Computed values

Crystal; Symmetry; System; Theory; Result
tetragonal Ba2IrZnN; P4/mmm; -; LDA; calculated bandgap energy 0.0 eV
tetragonal Hf3SiO8; I-42m; -; HSE06; calculated E_g^dir 6.562 eV
trigonal V2Fe; P-3m1; at 2.5 GPa; HSE06; D(E) averaged from about 0.2 eV below to about 0.2 eV above E_F 0.253 states/eV per atom
monoclinic Y4ScAlN6; C2/m; -; AM05; volume 13 A^3/atom